First-principles data

Zr₂Pt₂Al (P4/mbm, No. 127) by r²SCAN -> closest Zr–Pt contact distance 2.68 Å, closest Pt–Al contact distance 2.87 Å
RhIrZnSi (F-43m) by r²SCAN -> 400–700 nm absorption cross section per volume of a sphere in water in the small-particle limit 15 μm²/μm³, 700–1350 nm absorption cross section per volume of a sphere in water in the small-particle limit 7.0 μm²/μm³
Ca₉Fe₂N₈ (C2/m, No. 12) by r2SCAN shifted to the HSE06 gap -> zero-frequency electronic refractive index 3.75, optical permittivity ε_opt 14.1, index of refraction n for 589 nm light 2.56, Δn(λ → ∞) 1.212, optical birefringence at 589 nm 0.365, direct absorption onset at α = 1 μm⁻¹ 0.38 eV
Rb₂TiSb₂Se₆ (C2/m, No. 12) by r2SCAN+rVV10 shifted to the HSE06 gap -> real part of the refractive index for E ∥ a at 589 nm 1.58, refractive index along the b axis at 589 nm 1.59, n(589 nm, E ⊥ ab) 2.86